Task: estimate the r²SCAN+D3(BJ) result for rock-salt sodium hydride.
Answer: isotropic shear modulus μ (Hill approximation) 23.54 GPa, modulus of elasticity (Hill average) 54.37 GPa, elastic constant C11 55.66 GPa, elastic constant C12 11.53 GPa, elastic constant C44 24.58 GPa and Poisson's ratio (Hill) 0.155

Q: What does PET-OMAD-S (machine-learned potential) give for the neutral point defect S_i in Cd2 Mg1 S3 Te1 Zn1 (space group Pm) (32-atom supercell, referenced to the pure elements)?
A: The formation enthalpy is 1.2 eV.